| Crystal | Case | Functional | Remark | Result |
|---|---|---|---|---|
| bare W(110) | band of the antisymmetric W-O stretch of O bonded to Mo and two W (one mode per cell) at the reacting site after the step MoO2Cl2 → MoO2Cl* + Cl*, 1.1 nm² cell | rev-vdW-DF2 | the product may have lower forms | mean bond length ⟨r⟩ of the stretching bonds 2.165 Å |
| MFM capacitor at V = 0 (film: Pca21 Hf0.5Zr0.5O2 (001), both electrodes: W (110)) | 8 cation planes thick, ordered alloy, bcc W strained to fit the film, single domain, polarization counted from cubic fluorite, with Sn in place of all the outermost cations at its top interface, polarized toward the top interface | PBEsol with a finer k-mesh on r2SCAN+rVV10 geometries | the same calculation in HSE06 missed its lab check; an interface reacted | φ_Bn at the interface where P points from the electrode into the film 1.54 eV; electron Schottky barrier height with polarization pointing toward the interface 2.18 eV; hole SBH at the interface on the tail side of the polarization vector 2.57 eV; p-type Schottky barrier with polarisation pointing towards the interface 1.94 eV |
| W60B15N25 as a non-crystalline solid | quenched from the melt | DFT (PBEsol) | some light atoms bonded to each other; a learned potential made the glass | DOS at E_F 0.46 states/(eV atom) |
| amorphous In-Zn oxide (In:Zn = 2:1) | In atom (bonded to 5 O; 2.53 Å from the defect) at an O vacancy with one H 3.8 Å away (charge -1; as H on metal; the missing O was bonded to 3 In and 1 Zn; the metals nearest to the vacant site are Zn at 1.8 Å, In at 1.8 Å, In at 2.2 Å, Zn at 2.9 Å and In at 3.2 Å) | r2SCAN meta-GGA | not checked against measurements; a learned potential made the glass; it may ionize in a larger cell; metals trap two of the electrons, and in HSE06 such forms are almost never as stable as charge +1; without the cell's charged background, about 0.2 eV higher per unit of positive charge; with the core hole its sign may differ | initial-state chemical shift of the In 1s binding energy from its mean in the defect-free film -0.38 eV; initial-state indium 1s core-electron binding energy minus that of the same atom without the defect -0.28 eV |